Calculated properties

According to r2SCAN, Ba2Pd (I41/amd) has a number of 5p electrons per barium atom in filled states of 6.0, an occupied Ba 5p band center relative to the Fermi level of -14.30 eV, a number of 4d electrons per palladium atom in filled states of 9.7 and an occupied Pd 4d band center relative to the Fermi level of -2.85 eV.
According to r2SCAN, La3CoIn (C2/m) has a number of 5d electrons per lanthanum atom in filled states of 2.2, an occupied La 5d band center relative to the Fermi level of -1.49 eV, a number of 4f electrons per lanthanum atom in filled states of 0.2, an occupied La 4f band center relative to the Fermi level of -1.22 eV, a number of 3d electrons per cobalt atom in filled states of 7.9 and an occupied Co 3d band center relative to the Fermi level of -1.68 eV.
At the r2SCAN level, SrZnP14 (Pnma) shows a number of 3d electrons per zinc atom in filled states of 10, a centre of gravity of the occupied Zn 3d states with respect to the top of the valence band of -6.78 eV, a number of 3p electrons per phosphorus atom in filled states of 3.5 and a centre of gravity of the occupied P 3p states with respect to the top of the valence band of -3.91 eV.
At the r2SCAN+rVV10 level, Pb(PF6)F (P-1) shows a number of 2p electrons per fluorine atom in filled states of 5.5 and a centre of gravity of the occupied F 2p states with respect to the top of the valence band of -3.03 eV.
At the r2SCAN level, Rb3TlOs2O8 (P-3m1) shows a number of 4p electrons per rubidium atom in filled states of 6.0, a centre of gravity of the occupied Rb 4p states with respect to the top of the valence band of -11.35 eV, a number of 6s electrons per thallium atom in filled states of 1.8, a centre of gravity of the occupied Tl 6s states with respect to the top of the valence band of -4.47 eV, a number of 6p electrons per thallium atom in filled states of 0.6 and a centre of gravity of the occupied Tl 6p states with respect to the top of the valence band of -5.60 eV.
According to r2SCAN, La2Be2GeO7 (P-421m) has a number of 4p electrons per germanium atom in filled states of 1.0, a centre of gravity of the occupied Ge 4p states with respect to the top of the valence band of -4.40 eV, a number of 2p electrons per oxygen atom in filled states of 4.9 and a centre of gravity of the occupied O 2p states with respect to the top of the valence band of -2.22 eV.
At the r2SCAN+rVV10 level, NaTl2GaI4 (P2/m) shows a number of 5p electrons per iodine atom in filled states of 5.3 and a centre of gravity of the occupied I 5p states with respect to the top of the valence band of -2.33 eV.
According to r2SCAN, LiSr2InGe2 (Pnma) has a number of 4p electrons per germanium atom in filled states of 3.7 and an occupied Ge 4p band center relative to the Fermi level of -1.94 eV.
At the r2SCAN level, Sc3AsO7 (C2221) shows a number of 2p electrons per oxygen atom in filled states of 5.0 and a centre of gravity of the occupied O 2p states with respect to the top of the valence band of -2.56 eV.
According to r2SCAN+U, NaSn2MoF8 (P-1) has a number of 2p electrons per fluorine atom in filled states of 5.6 and a centre of gravity of the occupied F 2p states with respect to the top of the valence band of -4.54 eV.
According to r2SCAN, Ba5In2Al2IrO13Cl (P63/mmc) has a number of 3p electrons per chlorine atom in filled states of 5.7 and a centre of gravity of the occupied Cl 3p states with respect to the top of the valence band of -2.78 eV.
At the r2SCAN+U level, Ca3Mn3(AsO4)4 (P21/c) shows a number of 3d electrons per manganese atom in filled states of 5.2, a centre of gravity of the occupied Mn 3d states with respect to the top of the valence band of -2.53 eV, a number of 4s electrons per arsenic atom in filled states of 0.5, a centre of gravity of the occupied As 4s states with respect to the top of the valence band of -9.33 eV, a number of 4p electrons per arsenic atom in filled states of 1.2 and a centre of gravity of the occupied As 4p states with respect to the top of the valence band of -5.74 eV.
At the r2SCAN level, Y2Rh5ZnB2 (P4/mbm) shows a number of 2p electrons per boron atom in filled states of 2.4 and an occupied B 2p band center relative to the Fermi level of -4.04 eV.
According to r2SCAN, Ni2IrZn (Cmmm) has a number of 3d electrons per nickel atom in filled states of 8.9, an occupied Ni 3d band center relative to the Fermi level of -1.90 eV, a number of 5d electrons per iridium atom in filled states of 8.1, an occupied Ir 5d band center relative to the Fermi level of -3.45 eV, a number of 3d electrons per zinc atom in filled states of 10 and an occupied Zn 3d band center relative to the Fermi level of -7.54 eV.
At the r2SCAN level, ZnMnSnSe4 (Imma) shows a number of 3d electrons per zinc atom in filled states of 10, an occupied Zn 3d band center relative to the Fermi level of -7.43 eV, a number of 3d electrons per manganese atom in filled states of 5.3, an occupied Mn 3d band center relative to the Fermi level of -3.29 eV, a number of 5s electrons per tin atom in filled states of 1.3 and an occupied Sn 5s band center relative to the Fermi level of -8.27 eV.
According to r2SCAN, RbZnP3O9 (R32) has a number of 2p electrons per oxygen atom in filled states of 5.1 and a centre of gravity of the occupied O 2p states with respect to the top of the valence band of -2.87 eV.
According to r2SCAN, LaIrGe2 (Cmcm) has a number of 5d electrons per lanthanum atom in filled states of 2.1, an occupied La 5d band center relative to the Fermi level of -2.61 eV, a number of 4f electrons per lanthanum atom in filled states of 0.2, an occupied La 4f band center relative to the Fermi level of -1.81 eV, a number of 5d electrons per iridium atom in filled states of 8.1 and an occupied Ir 5d band center relative to the Fermi level of -2.94 eV.
At the r2SCAN level, Sc3Pd2Al3 (P-62m) shows a number of 3d electrons per scandium atom in filled states of 1.8, an occupied Sc 3d band center relative to the Fermi level of -2.17 eV, a number of 4d electrons per palladium atom in filled states of 9.3, an occupied Pd 4d band center relative to the Fermi level of -3.94 eV, a number of 3p electrons per aluminum atom in filled states of 2.4 and an occupied Al 3p band center relative to the Fermi level of -2.54 eV.
According to r2SCAN+rVV10, BaGa2Te4 (I422) has a number of 5p electrons per barium atom in filled states of 6.0, a centre of gravity of the occupied Ba 5p states with respect to the top of the valence band of -13.04 eV, a number of 4s electrons per gallium atom in filled states of 1.1, a centre of gravity of the occupied Ga 4s states with respect to the top of the valence band of -6.49 eV, a number of 4p electrons per gallium atom in filled states of 1.9 and a number of 5s electrons per tellurium atom in filled states of 1.7.
At the r2SCAN level, IrCuIn4 (P4/mmm) shows a number of 5p electrons per indium atom in filled states of 2.0 and an occupied In 5p band center relative to the Fermi level of -3.43 eV.
According to r2SCAN, CuSi (Immm) has a number of 3d electrons per copper atom in filled states of 9.7, an occupied Cu 3d band center relative to the Fermi level of -4.13 eV, a number of 3p electrons per silicon atom in filled states of 3.1 and an occupied Si 3p band center relative to the Fermi level of -4.50 eV.
At the r2SCAN level, LaPdP (I41md) shows a number of 5d electrons per lanthanum atom in filled states of 2.0, an occupied La 5d band center relative to the Fermi level of -2.91 eV, a number of 4f electrons per lanthanum atom in filled states of 0.2, an occupied La 4f band center relative to the Fermi level of -2.12 eV, a number of 4d electrons per palladium atom in filled states of 9.2 and an occupied Pd 4d band center relative to the Fermi level of -3.71 eV.
At the r2SCAN level, Nb4VSn2 (R-3m) shows a number of 4d electrons per niobium atom in filled states of 4.3, an occupied Nb 4d band center relative to the Fermi level of -1.85 eV, a number of 3d electrons per vanadium atom in filled states of 3.9, an occupied V 3d band center relative to the Fermi level of -1.56 eV, a number of 5s electrons per tin atom in filled states of 1.3 and an occupied Sn 5s band center relative to the Fermi level of -8.24 eV.
At the r2SCAN+rVV10 level, ordered TlBr0.2Cl0.8 (R-3m) shows a number of 6s electrons per thallium atom in filled states of 1.9, a centre of gravity of the occupied Tl 6s states with respect to the top of the valence band of -3.72 eV, a number of 6p electrons per thallium atom in filled states of 0.8, a number of 4p electrons per bromine atom in filled states of 5.4, a centre of gravity of the occupied Br 4p states with respect to the top of the valence band of -1.93 eV and a number of 3p electrons per chlorine atom in filled states of 5.4.